NdNi₂B₂C in #139
functional: r²SCAN
V/N: 11 A^3/atom

MgNiRhGe in #216
functional: r²SCAN
bare plasma frequency ωpl: 5.61 eV
square root of the mean-square Fermi velocity: 4.65 ×10⁵ m/s
product of electrical resistivity ρ and carrier mean free path λ: 8.10 ×10⁻¹⁶ Ω m²